Calculated properties

PBE+D3(BJ) predicts that TaWMo₂S₈ in Pmm2 (+1.6% uniaxial deformation along [001], cell otherwise fixed) has a ⟨d_NN⟩ of 2.415 Å, a distance from sulfur to the closest atom in its first coordination shell of 2.410 Å and a maximum first-shell S–neighbour separation r_max of 2.454 Å.
PBE+D3 predicts that LiAg₂Ga in Fm3̄m (at the lattice parameters of LiAg₂Al) has a mean density of states in a window of roughly ±0.2 eV centred on E_F of 0.263 states/eV per atom and a Fermi-surface average of v_F of 12.46 10⁵ m/s.